| Crystal | System | Functional | Remark | Result |
|---|---|---|---|---|
| *Ir(CH2CHCH2)(CO)3 → *Ir(CH2CHCH)(CO)3 + *H over Ir(111) | - | rev-vdW-DF2 | this method missed its lab check; a bond is so stretched that an adsorbate may be little more than its pieces; a ligand is bound by another atom than usual; the barrier may be far too high, as the path may not begin at the reactant's lowest pose; it probably has a faster way to split | activation barrier from the adsorbed reactant 0.66 eV |
| reaction Cu(Cp)* → Cu* + (Cp)* on Al/Cu-terminated θ-CuAl2(101) | - | optB88-vdW//rev-vdW-DF2 | the same calculation in rev-vdW-DF2 missed its lab check; the saddle has no imaginary mode on a rigid slab; the surface itself rearranges | activation barrier from the adsorbed reactant 0.19 eV |
| HCOOH* → HCOO* + H* on Ru(10-15) already carrying 8.9 × 10¹⁴ O adatoms/cm² | slab cell with a surface area of 1.35 nm² | RPBE//rev-vdW-DF2 | the layer rearranges into a higher form than its reference, and a lower one may exist; the search may have missed a lower arrangement of the layer | activation barrier from the adsorbed reactant 1.04 eV; reverse activation barrier from the separately adsorbed products 0.99 eV; energy of the transition state less that on the clean surface, both relative to the gas 0.93 eV |
| the reaction N2H4* → NH2NH* + H* on Rh(111) precovered with 3.0 PF3 per nm² | 1.01 nm² cell | optB88-vdW//rev-vdW-DF2 | the same calculation in rev-vdW-DF2 missed its lab check on clean surfaces' barriers | activation barrier from the adsorbed reactant 1.00 eV; reverse activation barrier from the separately adsorbed products 1.20 eV; energy of the transition state less that on the clean surface, both relative to the gas -0.15 eV |
| the reaction SiH3N(CH3)2* → SiH2N(CH3)2* + H* on Ni/Si-terminated NiSi(111) precovered with 3.5 N(CH3)2 per nm² | 1.16 nm² cell | r2SCAN+rVV10//rev-vdW-DF2 | the same calculation in rev-vdW-DF2 missed its lab check on clean surfaces' barriers; an adsorbed state may be short-lived; the barrier may be far too high, as the path may not begin at the reactant's lowest pose; getting through the layer probably has a higher barrier | activation barrier from the adsorbed reactant 0.22 eV |
| Si3H8* → SiH3SiH2* + SiH3* on silicon-terminated C54-TiSi2(111) with 4.4 preadsorbed CH3CH(CH3)O/nm² | slab cell with a surface area of 1.36 nm² | RPBE//rev-vdW-DF2 | the surface itself rearranges; the layer rearranges into a lower form than its reference; an adsorbed state may be short-lived; it may split as it lands; the layer has a lower arrangement that the search missed; the saddle has no imaginary mode on a rigid slab; counts from the reactant's rearranged layer; the top may be too high, as its layer is in a higher form than the reactant's; the search may have missed a lower arrangement of the layer; the reactant is unbound in this method, so this means little | activation barrier from the adsorbed reactant 3.92 eV |
| splitting of adsorbed H2 into 2 adsorbed hydrogen atoms on the molybdenum (110) surface carrying 12.5 NH species per square nanometer | slab cell with a surface area of 1.12 nm² | r2SCAN+rVV10//rev-vdW-DF2 | the same calculation in rev-vdW-DF2 missed its lab check on clean surfaces' barriers; the top lies below the separated reactants or products | activation barrier from the adsorbed reactant -0.05 eV; reverse activation barrier from the separately adsorbed products 0.79 eV; energy of the transition state relative to the gas-phase reactant -0.17 eV |
| reaction Si(CH3)2(OCH(CH2N(CH3)2)(CH3))* → dmap* + Si(CH3)2* on Ni(111) | dmap: 1-dimethylamino-2-propoxide | optB88-vdW//rev-vdW-DF2 | the same calculation in rev-vdW-DF2 missed its lab check | activation barrier from the adsorbed reactant 0.82 eV |